Sc4GeS3, slab model of the (100) surface, thickness: approx. 8 Å
functional: hybrid DFT (HSE06)
electron work function: 3.1 eV

Mg3Zn2Cd4Se9 (space group Cm)
functional: DFT (r2SCAN)
formation energy: -1.0 eV atom⁻¹

Sc3Ni8In (space group R3m), neutral nickel vacancy defect (v_Ni) (site 1 of 4), periodic cell with 36 atoms
functional: r2SCAN+rVV10
electronic DOS in a window of about ±0.4 eV centered on the Fermi energy: 0.787 states/eV per atom

Zn2HfSiO6 (space group R3)
functional: DFT (r2SCAN)
mixing enthalpy with respect to R3c ZnHfO3 and R3c ZnSiO3: -7.997 meV atom⁻¹

Mo4ReS9Te (space group Cm), atomically thin sheet, 1-layer-thick film
functional: rVV10
energy of cleavage: 0.4 J m⁻²

Sc6CN2 (space group C2/m), (100) facet, 6.9 Å slab
functional: HSEsol
calculated band gap: 0.0 eV

CsUHfTe5 (space group Pmma)
functional: DFT (r2SCAN)
mean atomic volume: 36 Å^3/atom

Mg2CdHgSe4 (space group I-42m)
functional: DFT (r2SCAN)
unit-cell parameter a: 6.074 angstrom
c lattice constant: 12.01 angstrom

BaCa3Zn2N2Sb2 (space group Pm)
functional: optB88-vdW
remark: doubtful: the gap is so narrow that the bands may be inverted
CBM effective mass: 0.82 m0

Ta2Nb3C2N3 (space group P3m1), neutral interstitial carbon (C_i), periodic cell with 40 atoms
functional: DFT (r2SCAN)
electronic DOS in a window of about ±0.4 eV centered on the Fermi energy: 0.281 states/eV per atom

Ga4GeSb2Te (space group I-42m), cadmium incorporated on the gallium sublattice (Cd_Ga), 1 out of 16
functional: DFT (PBEsol)
substitution energy: 0.6 eV

Sb2Se2Te (space group R-3m), phosphorus incorporated on the antimony sublattice (P_Sb), 1 out of 14
functional: DFT (PBEsol)
calculated largest eigenvalue gap in the neighborhood of the Fermi level: 0.498 eV
calculated gap between the highest occupied and lowest unoccupied levels: 0.498 eV

Ti3Ir (space group Fm-3m)
functional: mBEEF
electronic DOS in a window of about ±0.4 eV centered on the Fermi energy: 1.440 states/eV per atom

Sc2BiSbTe6 (space group Pm)
functional: TM
remark: doubtful: it includes the strain energy of another functional's geometry
formation energy: -0.7 eV atom⁻¹

Cs4RuO4 (space group I4/m)
functional: hybrid DFT (HSE06)
remark: not the ground state
calculated band gap: 2.0 eV

LaBiO2Se (space group P21/m), (010) facet, 6.1 Å slab
functional: hybrid DFT (HSE06)
calculated band gap: 2.9 eV